r2SCAN shifted to the HSE06 gap predicts that cubic Be₃Cd₄O₁₂Si₃Te [No. 218] has a direct optical absorption onset E_onset at 10 μm⁻¹ of 4.85 eV, a direct optical absorption coefficient α at λ = 589 nm of 0.00 per μm and a η_max of an ideal 0.5 μm thick solar cell (direct transitions only) of 0.0 %.
r2SCAN meta-GGA gives cubic intermetallic HfFe₄Zn [No. 216] an absolute value of the spin moment μS at the Hf site (SOC included) of 0.52 μ_B, an absolute value of the spin moment μS at the Fe site (SOC included) of 2.48 μ_B and a total spin magnetic moment with spin-orbit coupling of 8.54 μB per formula unit.
r2SCAN meta-GGA predicts that TiPd8Cu2 [C2/m] has a Vzz(Ti) of 0.54 ×10²¹ V/m², a (Vxx − Vyy)/Vzz at the Ti site of 0.64, an absolute value of the nuclear quadrupole coupling constant of titanium of 3.24 MHz, a frequency of the uppermost Ti NQR line of 0.664 MHz, a Vzz(Cu) of 0.65 ×10²¹ V/m² and a (Vxx − Vyy)/Vzz at the Cu site of 0.49.
r2SCAN meta-GGA predicts that tetragonal intermetallic WRu₃Ga₂ [No. 123] has an unscreened Drude plasma frequency ħω_p of 5.06 eV, a minimum principal-axis bare plasma energy ħω_p,min of 2.96 eV, a lowest plasmon energy ħω_pl of 19.36 eV, a total solar absorptance of an opaque surface of 45 %, a VLT (10 nm film) of 18 % and a width of the energy range where the principal components of Re ε differ in sign of 0.11 eV.
r2SCAN+rVV10 predicts that trigonal sodium calcium neptunium chloride (NaCaNpCl₆) [No. 163] has an energy above the ground-state hull of 69 meV atom⁻¹, a cohesive energy Ec of 4.26 eV per atom, a crystal density of 3.37 g cm⁻³ and a ΔEf with SOC of -2.442 eV per atom.
r2SCAN with spin–orbit coupling gives Rb2SrCeS4 [P2/m] a VB spin splitting of 0.00 meV, a spin-splitting coefficient αVB of 0.00 eV Å, a spin splitting of the conduction band of 0.00 meV and a spin-splitting parameter α of the conduction band of 0.00 eV Å.
r2SCAN meta-GGA gives trigonal bismuth cadmium fluoride (BiCdF₆) [No. 163] an energy above the ground-state hull of 73 meV atom⁻¹, a cohesive energy Ec of 3.34 eV per atom, a crystal density of 5.47 g cm⁻³ and a ΔEf with SOC of -2.188 eV per atom.
r2SCAN meta-GGA predicts that tetragonal intermetallic Ca₂Ag₃Zn₄In [No. 115] has an Ag–Zn nearest-neighbor distance of 2.53 angstrom, a Zn–In nearest-neighbor distance of 2.72 angstrom and a Ca–Zn nearest-neighbor distance of 3.22 angstrom.
HSE06 hybrid DFT gives rhombohedral sodium magnesium manganese oxide (Na₂MgMn₂O₆) [No. 148] a calculated VBM–CBM gap of 3.85 eV.
r2SCAN meta-GGA gives hexagonal Ge₂Mn₆P [No. 189] (remark: metallic, and in good metals electrons carry most of the heat) a Pugh's ductility index (B/G) of 1.77, a P-wave velocity VP of 6.05 km s⁻¹, a transverse sound velocity of 3.44 km s⁻¹, a mean acoustic wave velocity of 3.82 km s⁻¹, a Debye temperature of 479 K and a minimum lattice thermal conductivity of 1.3 W m⁻¹ K⁻¹.
r2SCAN meta-GGA gives trigonal intermetallic Mg₃ZrCo₈ [No. 156] a Zr-4d N(EF) per eV per Zr atom of 0.69 and a Co-3d N(EF) per eV per Co atom of 0.90.
r2SCAN+U predicts that monoclinic MnO₆TeY [No. 15] has a 46 component of the elastic stiffness tensor in Voigt notation of -25.8 GPa.